compound & symmetry & system & method & remark & result & measured \\
\hline
SnCd₂S₂Se & I4mm, tetragonal & Ag_{Sn} center, 1 in 5 & r²SCAN & - & density of states within about 0.4 eV of the Fermi level 0.148 states/eV per atom & - \\
intermetallic Cu₃Sn₂Bi & P3̄m1, trigonal & Ag_{Bi} center, 1 in 6 & GGA-PBE & - & density of states within about 0.4 eV of the Fermi level 0.362 states/eV per atom & - \\
awaruite (FeNi₃) & - & - & GGA-PBEsol & - & density of states within about 0.4 eV of the Fermi level 0.813 states/eV per atom; spin polarisation near the Fermi level -59.00 %; largest spin moment on one atom 2.865 μB & ordered moment 3.1 μB (single crystal, for Fe, 300 K, atomically ordered, neutron scattering) \\
Ti3Co3GeSi2 & P31m & - & rSCAN & - & density of states within about 0.4 eV of the Fermi level 0.655 states/eV per atom & - \\
Si₄Sn₃Ge & P4̄3m, cubic & v_{Si}[0] center, 32-atom cell & DFT-LDA & - & density of states within about 0.4 eV of the Fermi level 0.209 states/eV per atom & - \\
strontium hafnium antimonide SrHfSb₂ & R3̄m, rhombohedral & v_{Sb}[0] center, 28-atom cell & r²SCAN & - & density of states within about 0.4 eV of the Fermi level 0.343 states/eV per atom & - \\
SnGeCSi₅ & P1, triclinic & Al_{Ge} center, 1 in 4 & GGA-PBEsol & - & density of states within about 0.4 eV of the Fermi level 0.159 states/eV per atom & - \\
HfTeHF & Pmmm, orthorhombic & - & GGA-PBE & - & density of states within about 0.4 eV of the Fermi level 0.194 states/eV per atom; energy of mixing from HfTeF2 and HfTeH2 in the P4/mmm structure -11.11 meV/atom & - \\
tantalum tungsten molybdenum phosphide TaWMoP₃ & Amm2, orthorhombic & - & GGA-PBEsol & - & density of states within about 0.4 eV of the Fermi level 0.409 states/eV per atom & - \\
cubic dititanium carbide & - & - & GGA-PBEsol & - & density of states within about 0.4 eV of the Fermi level 0.525 states/eV per atom & - \\
ZrN (zirconium mononitride) & Immm, orthorhombic & Hf_{Zr} center, under +3% of biaxial strain in the (110) plane, 6.25% Hf & r²SCAN & - & density of states within about 0.4 eV of the Fermi level 0.315 states/eV per atom & - \\
Sn₃Si₂Ge₅ & R3m, rhombohedral & As_{Ge} center (site 2 of 5), 6.67% As & GGA-PBE & - & density of states within about 0.4 eV of the Fermi level 0.132 states/eV per atom & - \\
Pd₂TeSe₃ & Pc, monoclinic & v_{Pd}[0] center (next to 4 Se and 2 Te), 24-atom cell & GGA-PBE & - & density of states within about 0.4 eV of the Fermi level 0.581 states/eV per atom & - \\
intermetallic Ta₆In₅ & P6₃/mmc, hexagonal & - & r²SCAN & - & density of states within about 0.4 eV of the Fermi level 0.451 states/eV per atom & - \\
vanadium tungsten nitride VWN₂ & Pmm2, orthorhombic & Nb_{V} center, 1 in 8 & revPBE & - & density of states within about 0.4 eV of the Fermi level 0.443 states/eV per atom & - \\
niobium tungsten chromium nitride Nb₂WCrN₂ & P4mm, tetragonal & - & GGA-PBE & - & density of states within about 0.4 eV of the Fermi level 0.353 states/eV per atom & - \\
TaGe₂ (tantalum digermanide) & P3₂12, trigonal & v_{Ge}[0] center, 27-atom cell & rev-vdW-DF2 & - & density of states within about 0.4 eV of the Fermi level 0.330 states/eV per atom & - \\
tantalum molybdenum selenide TaMoSe₄ & P6̄m2, hexagonal & Mo_{Se}[0] center (next to 3 Ta), 24-atom cell & GGA-PBE & - & density of states within about 0.4 eV of the Fermi level 0.222 states/eV per atom & - \\
platinum nickel silicide PtNiSi₂ & Pmn2₁, orthorhombic & Fe_{Ni} center, 12.5% Fe & r²SCAN & - & density of states within about 0.4 eV of the Fermi level 0.264 states/eV per atom & - \\
niobium molybdenum sulfide NbMo₃S₈ & P6̄m2, hexagonal & Hᵢ[0] center, 36-atom cell & DFT-LDA & - & density of states within about 0.4 eV of the Fermi level 0.299 states/eV per atom & - \\
lithium iron cobalt phosphide Li₂FeCoP₂ & P4̄m2, tetragonal & Cu_{Li} center, 1 in 8 & GGA-PBEsol & - & density of states within about 0.4 eV of the Fermi level 0.319 states/eV per atom & - \\
vanadium tin oxide VSnO₄ & Cmmm, orthorhombic & Va_{O}[0] center (next to 1 Sn and 2 V), 24-atom cell & GGA-PBEsol & doubtful & density of states within about 0.4 eV of the Fermi level 0.453 states/eV per atom & - \\
potassium molybdenum silver carbide KMo₂AgC₂ & P6̄m2, hexagonal & - & RPBE & - & density of states within about 0.4 eV of the Fermi level 0.694 states/eV per atom & - \\
lithium titanium oxide LiTi₂O₄ & Imm2, orthorhombic & - & GGA-PBEsol & - & density of states within about 0.4 eV of the Fermi level 0.228 states/eV per atom & - \\
HfW3O8 & C2/m & - & GGA-PBE & - & density of states within about 0.4 eV of the Fermi level 0.422 states/eV per atom & - \\
Zr₃HfCN₃ & R3m, rhombohedral & Hf_{Zr}[0] center (site 3 of 3), 32-atom cell & r²SCAN & - & density of states within about 0.4 eV of the Fermi level 0.258 states/eV per atom & - \\
C54 TiSi2 & Fddd & Nb substituting for Ti, 25% Nb & r²SCAN & - & density of states within about 0.4 eV of the Fermi level 0.269 states/eV per atom & - \\
3R-CaSi2 & R-3m & under -1.2% of biaxial strain in the (0001) plane & WC & - & density of states within about 0.4 eV of the Fermi level 0.222 states/eV per atom & - \\
thorium scandium arsenide ThSc₃As₄ & Pm3̄m, cubic & Sc_{Th}[0] center, 32-atom cell & DFT-LDA & - & density of states within about 0.4 eV of the Fermi level 0.278 states/eV per atom & - \\
1T-platinum diselenide & - & Ptᵢ[0] center, under -1.5% of biaxial strain in the (0001) plane, 27-atom cell & PBE+D3(BJ) & - & density of states within about 0.4 eV of the Fermi level 0.372 states/eV per atom & - \\
cobalt nickel silicide Co₃NiSi₈ & I4/mmm, tetragonal & Siᵢ[0] center, 24-atom cell & GGA-PBEsol & - & density of states within about 0.4 eV of the Fermi level 0.233 states/eV per atom & - \\
niobium bismuth antimonide Nb₆BiSb & Pm3̄, cubic & Si_{Sb} center, 1 in 4 & r²SCAN & - & density of states within about 0.4 eV of the Fermi level 0.711 states/eV per atom & - \\